First-principles data

r2SCAN+rVV10 predicts that a single Hg ↔ Zn site swap in ZnHg2Se3 in Cc, No. 9 (charge: 0) has a swap energy ΔE_swap for two nearby atoms of 0.06 eV. DFT (r2SCAN) predicts that a single Cd ↔ Si site swap in chalcopyrite CdSiAs2 in I-42d, No. 122 (charge: 0) has a swap energy ΔE_swap for two nearby atoms of 1.82 eV. DFT (r2SCAN) gives a single As ↔ Ir site swap in iridarsenite (IrAs2) (charge: 0) a swap energy ΔE_swap for two nearby atoms of 5.14 eV. DFT (r2SCAN) predicts that Ta and W on each other's sites in TaW3 in Cmcm (charge: 0) has a swap energy ΔE_swap for two nearby atoms of 0.00 eV. DFT (r2SCAN) predicts that a single Ba ↔ Si site swap in Ba3Si6O9N4 in P3, No. 143 (charge: 0) (remark: ends as another defect, in which an exchanged atom lies far from the site that it was given) has a swap energy ΔE_swap for two nearby atoms of 7.16 eV. r2SCAN+rVV10 predicts that Bi and In on each other's sites in BiIn3S6 in P21/m (charge: 0) has a swap energy ΔE_swap for two nearby atoms of 0.66 eV. DFT (r2SCAN) predicts that Ni and Sc on each other's sites in Heusler ScNi2Sn in Fm-3m (charge: 0) has a swap energy ΔE_swap for two nearby atoms of 2.27 eV. DFT (r2SCAN) predicts that a single Al ↔ Nb site swap in monoclinic NbAlO4 (charge: 0) has a swap energy ΔE_swap for two nearby atoms of 2.29 eV. DFT (r2SCAN) gives Al and Au on each other's sites in Au2Al in Pnma (charge: 0) a swap energy ΔE_swap for two nearby atoms of 1.05 eV. DFT (r2SCAN) gives a single Ag ↔ Si site swap in Ag6SiO8S in I41/amd, No. 141 (charge: 0) a swap energy ΔE_swap for two nearby atoms of 6.11 eV. DFT (r2SCAN) gives a single Al ↔ Mg site swap in S-Al2CuMg (charge: 0) a swap energy ΔE_swap for two nearby atoms of 0.93 eV. DFT (r2SCAN) predicts that Pt and Si on each other's sites in CaPtSi in P21/c (charge: 0) has a swap energy ΔE_swap for two nearby atoms of 1.65 eV. DFT (r2SCAN) gives a single Lu ↔ Si site swap in Lu2SiO5 in P21/c, No. 14 (charge: 0) a swap energy ΔE_swap for two nearby atoms of 4.78 eV. DFT (r2SCAN) gives a single Nd ↔ Rh site swap in Rh2NdP2 in P4/nmm, No. 129 (charge: 0) (remark: ends as another defect, in which an exchanged atom lies far from the site that it was given) a swap energy ΔE_swap for two nearby atoms of 4.76 eV. DFT (r2SCAN) gives a single Nb ↔ Ti site swap in Nb2TiC2 in C2/c, No. 15 (charge: 0) a swap energy ΔE_swap for two nearby atoms of -0.07 eV. DFT (r2SCAN) predicts that Be and Zn on each other's sites in Zn4BeS5 in I-4m2 (charge: 0) has a swap energy ΔE_swap for two nearby atoms of -0.17 eV. DFT (r2SCAN) gives a single Cu ↔ Pd site swap in B2 CuPd in Pm-3m, No. 221 (charge: 0) a swap energy ΔE_swap for two nearby atoms of 0.55 eV. DFT (r2SCAN) gives Pt and Sr on each other's sites in SrPt2 in Fd-3m (charge: 0) a swap energy ΔE_swap for two nearby atoms of 4.29 eV. DFT (r2SCAN) predicts that a single Ir ↔ S site swap in Ir3S8 in R-3, No. 148 (charge: 0) has a swap energy ΔE_swap for two nearby atoms of 4.73 eV. DFT (r2SCAN) predicts that a single Ga ↔ V site swap in GaV2C MAX phase (charge: 0) has a swap energy ΔE_swap for two nearby atoms of 3.41 eV. DFT (r2SCAN) gives a single Bi ↔ Ta site swap in TaBiO4 in P-1, No. 2 (charge: 0) a swap energy ΔE_swap for two nearby atoms of 2.26 eV. DFT (r2SCAN) predicts that a single Co ↔ Fe site swap in Co2FeGe2 in Pmma, No. 51 (charge: 0) has a swap energy ΔE_swap for two nearby atoms of 0.09 eV. DFT (r2SCAN) predicts that Au and Si on each other's sites in SrAuSi3 in I4mm (charge: 0) has a swap energy ΔE_swap for two nearby atoms of 0.46 eV. DFT (r2SCAN) gives a single Cd ↔ Zn site swap in ordered Cd0.25Zn0.75O in P3m1, No. 156 (charge: 0) a swap energy ΔE_swap for two nearby atoms of -0.38 eV. r2SCAN+U predicts that a single C ↔ O site swap in calcite-type CoCO3 (charge: 0) (remark: ends as another defect, in which an exchanged atom lies far from the site that it was given) has a swap energy ΔE_swap for two nearby atoms of 11.13 eV. DFT (r2SCAN) gives a single Sr ↔ Zn site swap in ZnSr2O3 in Pnma, No. 62 (charge: 0) (remark: ends as another defect, in which an exchanged atom lies far from the site that it was given) a swap energy ΔE_swap for two nearby atoms of 2.21 eV. DFT (r2SCAN) gives a single Pd ↔ Zr site swap in C11b PdZr2 (charge: 0) a swap energy ΔE_swap for two nearby atoms of 2.12 eV. r2SCAN+rVV10 predicts that a single Mn ↔ Rb site swap in MnRb2S2 in Ibam, No. 72 (charge: 0) has a swap energy ΔE_swap for two nearby atoms of 3.07 eV. DFT (r2SCAN) predicts that a single Cu ↔ Mg site swap in CuMgP in Pnma, No. 62 (charge: 0) has a swap energy ΔE_swap for two nearby atoms of 1.22 eV. DFT (r2SCAN) predicts that a single Ba ↔ Bi site swap in Bi2Ba2O5 in P21/c, No. 14 (charge: 0) has a swap energy ΔE_swap for two nearby atoms of 1.43 eV. DFT (r2SCAN) gives a single Li ↔ Tl site swap in TlLi2 in Cmcm, No. 63 (charge: 0) a swap energy ΔE_swap for two nearby atoms of 0.60 eV. r2SCAN+rVV10 predicts that a single Ga ↔ Te site swap in m-GaTe (charge: 0) has a swap energy ΔE_swap for two nearby atoms of 2.76 eV.